Computed values

r²SCAN gives Mg$_{2}$SnN (P6$_{3}$/mmc, no. 194) an absorption of a small sphere in water (400 to 700 nm) of 19 μm²/μm³ and an absorption of a small sphere in water (700 to 1350 nm) of 2.8 μm²/μm³.
r2SCAN+rVV10 gives KEu$_{2}$I$_{5}$ (P2$_{1}$/c, no. 14) a nearest neighbours (Eu–I) of 3.20 Å and a nearest neighbours (K–I) of 3.53 Å.
r2SCAN+U gives NaFeGe$_{2}$O$_{6}$ (C2/c, no. 15) a nearest neighbours (Ge–O) of 1.73 Å, a nearest neighbours (Fe–O) of 1.94 Å and a nearest neighbours (Na–O) of 2.41 Å.
r²SCAN gives Ta$_{6}$Ga$_{5}$ (P6$_{3}$/mmc, no. 194) an interband ε2 (0.5 eV) of 45, an interband ε2 (0.75 eV) of 36, an interband ε2 (1 eV) of 35, an interband ε2 (1.25 eV) of 31, an interband ε2 (1.5 eV) of 27 and an interband ε2 (2 eV) of 22.
r²SCAN gives Ca$_{2}$MgSi$_{2}$ (C2/m, no. 12) a resistivity times mean free path along worst axis of 146 ×10⁻¹⁶ Ω m².
r²SCAN predicts that Y5Pd4Si6 (Immm) has a states at the Fermi level per eV per atom of its element (Y 4d) of 0.40, a states at the Fermi level per eV per atom of its element (Pd 4d) of 0.11 and a states at the Fermi level per eV per atom of its element (Si 3p) of 0.16.
r²SCAN predicts that BaInNbO$_{5}$ (C2/c, no. 15) has a distance to the next valence band of 0.18 eV.
r2SCAN+U+rVV10 gives Na$_{6}$CoBr$_{8}$ (R$\bar{3}$m, no. 166) a calculated band gap of 3.0 eV.